{"compound": "clean CoSi2(111) surface with Si–Co–Si trilayer termination", "system": "surface Co atom (bonded to 6 Si, and to C and Al of the adsorbate; 0.1 Å below the adsorbate-free surface's top heavy atom) beside intact adsorbed AlMe3, coverage 0.91 per nm²", "method": "PBEsol ΔSCF on r2SCAN+rVV10 geometries", "remark": "its lab check passed, but had no case like this; its calibration, in a metal, may not carry over; at best metastable, as a reacted form is lower", "core-level Co 2p3/2 binding energy (from the Fermi level, calibrated to one measured line) [eV]": 778.44}
{"compound": "clean Co(0001)", "system": "surface Co atom (bonded to 9 Co, and to Pt of the adsorbate; 0.1 Å below the adsorbate-free surface's top heavy atom) beside reacted Pt(MeCp)Me3 (split into C7H10Pt (on Co) and 2 × CH3 (on Co)), coverage 1.19 per nm²", "method": "PBEsol ΔSCF on r2SCAN+rVV10 geometries", "remark": "its lab check passed, but had no case like this; its calibration, in a metal, may not carry over; other products may be lower; about the mean of a spin-split line", "core-level Co 2p3/2 binding energy (from the Fermi level, calibrated to one measured line) [eV]": 778.35}